formula, symmetry, case, functional, result
TlMgF3, "Pm-3m, #221", -, HSE06, theoretical lowest direct bandgap 5.34 eV
WNiB, Pnma, "(112) surface, no spin", PBEsol, work function 5.04 eV
TiOF2·2H2O, P21, (100) surface, band alignment in G0W0 (on r²SCAN's bands), E_vac − E_VBM at the G0W0 level 9.63 eV; G0W0 electron affinity 3.86 eV
Cs18Br19, "P-1, #2", -, r²SCAN+rVV10, atomic volume 38.9 Å^3/atom
Si2H2S3, "Pnma, #62", -, HSE06+D3, theoretical lowest direct bandgap 4.76 eV; mass density 1.91 g/cm³; energy relative to competing phases 46 meV/atom
hexagonal Y2O2S, "P-3m1, #164", Cl replacing S (Cl(S)), "the study of a defect (r²SCAN, against HSE06's band edges)", "defect formation energy E_f (E_F at midgap, most favorable chemical potentials) -1.29 eV"
OsAs2Se, P1, "temperature: 300, doping: 20", r²SCAN with spin-orbit coupling, "electron m*_cond at n = 10²⁰ cm⁻³ and 300 K 0.48 m0; n-type PF_max (300 K, τ = 10 fs) 2.7 μW/(cm K²); (S²σ)_max for electron doping along the highest-PF axis (CRTA, τ = 10 fs, T = 300 K) 3.9 μW/(cm K²); transport effective mass of holes for p = 10²⁰ cm⁻³ at 300 K 0.45 m0; p-type power factor maximised over carrier concentration at 300 K for a 10 fs scattering time 3.7 μW/(cm K²); peak thermoelectric power factor (PF) for holes along the most favourable axis at 300 K with a constant relaxation time of 10 fs 4.5 μW/(cm K²)"
WNiPt, Pnma, -, r2SCAN, ΔE_f -0.21 eV/atom
NiZnSi, P4/nmm, -, r2SCAN, shear modulus 47 GPa; tensile modulus 126 GPa
Mg3Ni5Pt, R-3m, -, r2SCAN, largest site-resolved magnetic moment 0.53 Bohr magnetons; magnetization 0.17 T; spin polarization ratio at the Fermi energy (absolute value) 34 %; energetic preference for ferromagnetism over the lowest-lying alternative ordering 5 meV per magnetic atom
Li18CaMg2Hf6Zr6N24, C2/m, -, r2SCAN, ΔE_f -1.41 eV/atom
Sc2Fe3Co, "P4332, #212", -, r2SCAN, largest site-resolved magnetic moment 2.61 Bohr magnetons; magnetization 0.90 T; spin polarization ratio at the Fermi energy (absolute value) 25 %; energetic preference for ferromagnetism over the lowest-lying alternative ordering 207 meV per magnetic atom
Mg2PdCu, "Fm-3m, #225", -, r2SCAN, incompressibility 90 GPa
ZrSnO4, "P2/c, #13", -, r2SCAN, shear modulus 79 GPa
Mg2Cu3Ga, "R-3m, #166", -, r2SCAN, net magnetic moment μ 0.00 μ_B/atom
Ga7Al7BiAs13, R3, -, r²SCANh, theoretical E_g (with SOC) 1.48 eV; mass density 4.75 g/cm³; energy relative to competing phases 21 meV/atom